First-principles data

| crystal | symmetry | system | method | effective mass of electrons [m0] |
|---|---|---|---|---|
| AlB₃N₄ | Imm2, orthorhombic | at 3 GPa | r2SCAN+D3(BJ) | 0.56 |